Task: estimate the RPBE-D3(0) on r2SCAN+rVV10 geometries result for one H2O molecule on free-standing monolayer 1H-MoS2 with one Mo vacancy (remark: r2SCAN+rVV10 missed its lab check on the few such cases measured).
Answer: adsorption energy E_ads in the physisorbed state (negative when bound) -0.179 eV

Q: What does PBE0-D3(BJ) give for the gas-phase reaction Ba(OEt)2 → Ba(OEt) + OEt (remark: not checked against measurements)?
A: The bond dissociation enthalpy (BDE) at 298 K is 364.0 kJ/mol and the entropy of reaction, ΔS_rxn (T = 298 K, P = 1 bar) is 159 J/(mol K).

Task: estimate the PBEsol ΔSCF on HSE06 geometries result for an Al atom (bonded to 4 O at 1.82 to 2.05 Å; 1.8 Å from the defect's centre; 0.1 Å into the amorphous Al2O3 from the interface) at an O vacancy (charge 0; 0.6 Å into the amorphous ZrO2 from the interface) in a stack of amorphous ZrO2 on an amorphous Al2O3 substrate (remark: atoms' shifts narrowly missed their lab check; one small model of the interface; the frozen core made Al's shifts 12% off in test molecules).
Answer: ΔEB(Al 2p) referenced to the average line position inside the a-Al2O3 layer without the defect -0.21 eV, Al 2p ΔBE (initial-state part, ref. mean BE inside a-Al2O3 without the defect) 0.77 eV and final-state shift ΔEFS(Al 2p) vs. the mean line inside a-Al2O3 without the defect -0.98 eV

Q: What does RPBE ΔSCF on r2SCAN+rVV10 geometries give for a surface W atom (bonded to H and 10 W; level with the adsorbate-free surface's top heavy atom; one of 2 alike) beside reacted Hf(NMe2)4 (split into C8H23HfN4 (on W) and H (on W)) on W(110) (clean surface) (coverage = 0.88/nm2) (remark: its lab check passed, but had no case like this; other products may be lower)?
A: The tungsten 4f7/2 electron binding energy below the Fermi level after calibration against a single experimental peak is 31.17 eV and the EB(W 4f7/2) − EB(substrate W 4f7/2) is -0.22 eV.

Q: What does HSE06 on r2SCAN geometries give for a Ga atom (bonded to 4 O; 3.38 Å from the defect) at an O vacancy holding one H (charge +1; as H on metal; the missing O was bonded to 2 Ga and 1 Zn; nearest metals Zn at 2.2 Å, Ga at 2.2 Å, Ga at 2.4 Å, Zn at 2.8 Å and Ga at 3.2 Å) in amorphous InGaZnO4 (remark: such values missed their lab check; a learned potential made the glass)?
A: The ⁷¹Ga C_Q is -16.3 MHz.

Q: What does r2SCAN-D4//PBE0-D3(BJ) give for the gas-phase reaction SiH3(NEt2) + H2O → SiH3(OH) + HNEt2 (remark: not checked against measurements; the barrier from the reactants' complex may be much higher)?
A: The Δ‡H (one step, 298 K, from separated reactants) is 49.9 kJ/mol.

Task: estimate the CCSD(T)//ωB97X-D3(BJ) result for the gas-phase ligand-exchange reaction HfF4 + SiH2Cl2 → HfClF3 + SiH2ClF (remark: not checked against measurements).
Answer: ΔH of reaction at 298 K -26.3 kJ/mol

Task: estimate the DFT-HSE06 result for substitutional N on the O site in amorphous In-Zn-O (In:Zn = 1:2) (at an O site originally bonded to Zn at 1.93 Å, Zn at 2.07 Å, Zn at 2.07 Å, Zn at 2.15 Å, Zn at 2.16 Å, Fermi level at the conduction band minimum, against ½N2 and ½O2) (remark: a learned potential made the glass; not checked against measurements, and a related check on crystals missed; one site in one model).
Answer: charged-state formation energy (q = +1) 5.00 eV and charged-state formation energy (q = -1) 3.63 eV